First-principles data

At the PET-OMat-S (machine-learned potential) level, trigonal GeC (germanium carbide) [P3m1, #156] shows a lowest optical phonon at the zone centre (negative if imaginary) of 99.78 cm⁻¹.